one-shot HSE06 on r²SCAN+rVV10 orbitals and geometries gives a free-standing (-201) film of 6 cation layers cut from β (C2/m) Ga2O3 (indexed on a 12.2 × 3.0 × 5.8 Å cell, 2×1 cell, with 2 NH3 taken up on each face per 45 Å² cell) (remark: not checked against measurements; sensitive to the arrangement of H) an ionisation energy change ΔIE from the bare film (bulk band-edge reference, two-face average) of -3.71 eV. one-shot HSE06 on r²SCAN+rVV10 orbitals and geometries gives anatase TiO2 (112) (bulk I41/amd, free-standing slab, 6 cation layers) (with 1 HF taken up on each face per 29 Å² cell) (remark: not checked against measurements; sensitive to the arrangement of H) an ionisation energy change ΔIE from the bare film (bulk band-edge reference, two-face average) of 0.11 eV. one-shot HSE06 on r²SCAN+rVV10 orbitals and geometries predicts that a free-standing (100) slab of antipolar orthorhombic (Pbca) HfO2 with 6 cation layers (indexed on a 10.0 × 5.2 × 5.0 Å cell, with 2 HF taken up on each face per 26 Å² cell) (remark: not checked against measurements; sensitive to the arrangement of H) has an ionisation energy change ΔIE from the bare film (bulk band-edge reference, two-face average) of 0.13 eV. one-shot HSE06 on r²SCAN+rVV10 orbitals and geometries predicts that a t-Hf0.5Zr0.5O2 (110) slab in vacuum (P42/nmc, 6 cation layers) (indexed on a 3.6 × 3.6 × 5.2 Å cell, Hf and Zr in alternate planes, with 2 H2O taken up on each face per 26 Å² cell) (remark: not checked against measurements; it may have no barrier to the lower form; sensitive to the arrangement of H; only metastable) has an ionisation energy change ΔIE from the bare film (bulk band-edge reference, two-face average) of -2.12 eV. one-shot HSE06 on r²SCAN+rVV10 orbitals and geometries gives a free-standing (111) slab of monoclinic (P21/c) ZrO2 with 5 cation layers (with 1 H2O taken up on each face per 49 Å² cell) (remark: not checked against measurements; sensitive to the arrangement of H) an ionisation energy change ΔIE from the bare film (bulk band-edge reference, two-face average) of -0.15 eV. one-shot HSE06 on r²SCAN+rVV10 orbitals and geometries predicts that a free-standing (10-10) film of 6 cation layers cut from wurtzite (P63mc) AlN (2×1 cell, with 3 HF taken up on each face per 31 Å² cell) (remark: not checked against measurements; some molecules are loosely bound and turn easily; sensitive to the arrangement of H) has an ionisation energy change ΔIE from the bare film (bulk band-edge reference, two-face average) of 2.26 eV. one-shot HSE06 on r²SCAN+rVV10 orbitals and geometries gives an unsupported 8-cation-layer slab model of the (110) surface of cubic fluorite CeO2 (Fm-3m) (with 4 H2O taken up on each face per 42 Å² cell) (remark: not checked against measurements; sensitive to the arrangement of H) an ionisation energy change ΔIE from the bare film (bulk band-edge reference, two-face average) of 1.17 eV. one-shot HSE06 on r²SCAN+rVV10 orbitals and geometries gives a free-standing (01-12)-cut membrane of corundum-structured Al2O3 (R-3c) comprising 8 cationic layers (indexed on a 4.8 × 4.8 × 13.0 Å cell, with 2 HF taken up on each face per 24 Å² cell) (remark: not checked against measurements; sensitive to the arrangement of H) an ionisation energy change ΔIE from the bare film (bulk band-edge reference, two-face average) of 2.56 eV.